Calculated properties

r2SCAN meta-GGA predicts that LaAcAl2O6 (space group P4/mmm) has an atomic volume of 11.2 Å^3/atom.